First-principles data

With LDA, we obtain for a two-dimensional (2D) nanosheet of GeS₆TaV (in-plane uniaxial ε = +3%, ⊥ shortest lattice translation) an electron affinity of 5.64 eV.

Calculations on CN₂Ta₃ (Amm2, No. 38) ((001) in-plane biaxial strain of -0.5%) with GGA-PBE yield a volume of 11.7 Å³/atom.